First-principles data

crystal; symmetry; system; method; remark; initial-state N 1s core-level binding-energy shift relative to the perfect crystal (single atom 1.8 Å from the defect center, lower value of the 2 inequivalent sites at that distance) [eV]; initial-state ΔE_B(N 1s) w.r.t. perfect crystal (avg. of 2 atoms at r = 1.8 Å from defect center, higher-valued of 2 site types at this r) [eV]; initial-state chemical shift of the nitrogen 1s binding energy for one atom 2.7 Å from the centre of the defect, referenced to the perfect lattice [eV]; initial-state chemical shift of the nitrogen 1s binding energy for one atom 2.9 Å from the centre of the defect, referenced to the perfect lattice [eV]; N 1s binding-energy shift from the defect-free crystal in the initial-state approximation (average of 2 atoms 3.5 Å from the defect center) [eV]; initial-state chemical shift of the nitrogen 1s binding energy for one atom 3.8 Å from the centre of the defect, referenced to the perfect lattice [eV]
β-Si3N4; P63/m; Bi on Si's site, charge -1; DFT (r2SCAN); such values missed their lab check; -1.07; -0.94; -2.92; 0.04; -0.14; -0.76